Calculated properties

MgSrSe2 [R-3m, #166], -1.5% equibiaxial strain in (0001) by PET-OMat-S+D3(BJ) (machine-learned potential) → energy relative to the unstrained cell 3.552 meV/atom, mean in-plane stress, positive in tension -1.563 GPa
SnSi5Ge6 [Pmm2, #25], ε_[010] = -1.5%, uniaxial by SevenNet-0 (machine-learned potential) → energy relative to the unstrained cell 1.131 meV/atom, uniaxial stress, positive in tension -1.067 GPa
rock-salt SnTe [Fm-3m, #225], +1.5% equibiaxial strain in (001) by SevenNet-0 (machine-learned potential) → energy relative to the unstrained cell 5.348 meV/atom, mean in-plane stress, positive in tension 1.656 GPa
Zn4MgS5 [R3m, #160], +1.5% equibiaxial strain in (0001) by PET-OMat-S (machine-learned potential) → energy relative to the unstrained cell 3.840 meV/atom, mean in-plane stress, positive in tension 1.922 GPa
TaNO [C2/m, #12], ε_[010] = +1.5%, uniaxial by PBEsol → energy relative to the unstrained cell 2.787 meV/atom, uniaxial stress, positive in tension 4.614 GPa
ZrTiN2I2 [Pmm2], -2.4% uniaxial strain along [100], other dimensions held by PBE+D3(BJ) → energy relative to the unstrained cell 7.090 meV/atom, uniaxial stress, positive in tension -4.087 GPa
SnSi3S8 [C2, #5], [010], [001] shear strain component = +1.8% by PBE → energy relative to the unstrained cell 0.529 meV/atom, shear stress 0.397 GPa
ZnLa4As4O [P-43m, #215], +3% equibiaxial strain in (001) by PBEsol → energy relative to the unstrained cell 17.80 meV/atom, mean in-plane stress, positive in tension 3.733 GPa
GaAl3PSbAs2 [Amm2], +3.6% biaxial strain in the (001) plane by SevenNet-0+D3(BJ) (machine-learned potential) → energy relative to the unstrained cell 15.49 meV/atom, mean in-plane stress, positive in tension 2.905 GPa
NbTl6AsSe8 [P-43m, #215], -1% equibiaxial strain in (001) by PET-OMAD-S (machine-learned potential) → energy relative to the unstrained cell 0.786 meV/atom, mean in-plane stress, positive in tension -0.436 GPa
PbMo6S8 [R-3, #148], +3% equibiaxial strain in (0001) by SevenNet-0 (machine-learned potential) → energy relative to the unstrained cell 8.771 meV/atom, mean in-plane stress, positive in tension 2.227 GPa
HgCdSSe [R3m, #160], -3% equibiaxial strain in (0001) by Stillinger-Weber (force field) → energy relative to the unstrained cell 17.87 meV/atom, mean in-plane stress, positive in tension -3.721 GPa
Ta3VO10 [Pm], +2% biaxial strain in the (001) plane by PBE → energy relative to the unstrained cell 7.350 meV/atom, mean in-plane stress, positive in tension 4.321 GPa
MoW2NbSi8 [P2/m, #10], +1.5% equibiaxial strain in (010) by PET-MAD-S 1.6 (machine-learned potential) → energy relative to the unstrained cell 7.521 meV/atom, mean in-plane stress, positive in tension 5.878 GPa
InCu2ScO4 [C2/m, #12], -4.5% equibiaxial strain in (010), other strain components zero by SevenNet-l3i5 (machine-learned potential) → energy relative to the unstrained cell 68.47 meV/atom, mean in-plane stress, positive in tension -19.71 GPa
FeCoNi2 [Pmm2], +0.8% biaxial strain in the (010) plane by PBEsol (remark: doubtful) → energy relative to the unstrained cell 1.118 meV/atom
AlGa3P4 [Cm, #8], +3% equibiaxial strain in (001) by MACE-MPA-0 (machine-learned potential) → energy relative to the unstrained cell 16.85 meV/atom, mean in-plane stress, positive in tension 4.176 GPa
Ni4SiGe3 [Pm, #6], ε_[010] = +1%, uniaxial by PET-OMAD-S (machine-learned potential) → energy relative to the unstrained cell 0.227 meV/atom, uniaxial stress, positive in tension 0.581 GPa
IrTiO4 [Cmmm, #65], ε_[001] = +1.5%, uniaxial by MACE-MPA-0 (machine-learned potential) → energy relative to the unstrained cell 1.847 meV/atom, uniaxial stress, positive in tension 3.603 GPa
bcc Fe [Im-3m, #229], ε_[001] = -2.4%, uniaxial by PET-OMat-S (machine-learned potential) → energy relative to the unstrained cell 3.568 meV/atom, uniaxial stress, positive in tension -4.267 GPa
AlGa4As5 [Imm2, #44], -2.25% [100] uniaxial strain, lateral dimensions fixed by PBEsol (remark: doubtful) → energy relative to the unstrained cell 5.104 meV/atom
Ca5Ge3H [I4/mcm, #140], [100], [001] shear strain component = +6.75% by r2SCAN+D3(BJ) → energy relative to the unstrained cell 11.45 meV/atom, shear stress 2.392 GPa
AgCo2 [I4/mmm, #139], -2.4% equibiaxial strain in (001) by MACE-MPA-0 (machine-learned potential) → energy relative to the unstrained cell 3.846 meV/atom, mean in-plane stress, positive in tension -2.240 GPa
FeAl3La4O12 [Im-3m, #229], +2.4% equibiaxial strain in (001), other strain components zero by SevenNet-0 (machine-learned potential) → energy relative to the unstrained cell 16.09 meV/atom, mean in-plane stress, positive in tension 9.001 GPa